DFT results

With r2SCAN+U, we obtain for monoclinic Lu5Mo2O12 (space group No. 5) a modulus of elasticity in shear of 77 GPa and a modulus of elasticity in tension of 202 GPa.
With DFT-r2SCAN, we obtain for Sc3InO2 (space group Pmmn) a cell volume per atom of 18.0 Å³ per atom.
With DFT-r2SCAN, we obtain for cubic CoIr2Se4 (space group No. 227) a cell volume per atom of 20.0 Å³ per atom.
Calculations on cubic Y3Ga3Cr2O12 (space group No. 230) with DFT-r2SCAN yield a formation enthalpy of -2.91 eV/atom.
With DFT-r2SCAN, we obtain for tetragonal TiW7C (space group No. 123) a cell volume per atom of 14.9 Å³ per atom.
With TASK, we obtain for HfNbWO6(AsO4) (space group P2) a calculated electronic band gap of 2.36 eV.
Calculations on Li2CuSb (space group F-43m) with DFT-r2SCAN yield a cell volume per atom of 15.6 Å³ per atom.
Calculations on the (010) face of orthorhombic YMnC2 (space group No. 63) with DFT-r2SCAN yield an E_vac − E_F of 1.68 eV.
With r2SCAN+U, we obtain for TiV6O8 (space group I-42m) a formation enthalpy of -2.37 eV/atom.
With DFT-r2SCAN, we obtain for V2Cr2SiB6 (space group Cmmm) a cell volume per atom of 8.2 Å³ per atom.
Calculations on rhombohedral Li3Sr2InO4 (space group No. 160) with DFT-r2SCAN yield a cell volume per atom of 14.6 Å³ per atom.
Calculations on the (010) face of triclinic CaCd3Ti2Sn2O12 (space group No. 1) with DFT-r2SCAN yield an E_surf of 1.30 J/m².